* lone In atom on a substrate-free pristine 1T-ZrS2 single layer: HSE06+rVV10 on r2SCAN+rVV10 geometries (remark: not checked against measurements; may not be converged) penetration barrier through the sheet from the landing site 5.19 eV
* individual Mo atom on a free-standing graphene membrane with one C vacancy, its 3 undercoordinated neighbours replaced by N: HSE06+rVV10 on r2SCAN+rVV10 geometries (remark: not checked against measurements; leaving the opening costs more) penetration barrier through the sheet from the landing site 2.81 eV